crystal  space group  system  method  net spin magnetic moment per cell [μB]  max. atomic spin moment ms [μB]
monoclinic Sr2SiCN4  #12  B_Si center, 1 out of 4  MS2  1  0.345
Sr3CaHf4O12  Pm  Sc substituting for Hf (site 2 of 2), 1 in 8  r2SCAN+rVV10  0.998  0.129
orthorhombic Mg2CdZn2Se5  #44  Sb_Se center (next to 3 Mg and 1 Zn), x_Sb = 2.86%  PBEsol  1  0.260
orthorhombic InGaAl3N5  #44  V_Al^{0} center (site 2 of 3), 50-site supercell  PBEsol  3  0.478